cubic yttrium oxide (Ia-3, no. 206), Ge–Ge complex (Ge(Y)–Ge(Y)), charge 0, on the Y site with 6 O at 2.25 to 2.33 Å and the Y site with 6 O at 2.28 Å, atom: Ge with 3 O at 1.91 to 2.04 Å, part of the defect by r2SCAN => Bader charge of Ge (ground state) 1.28 e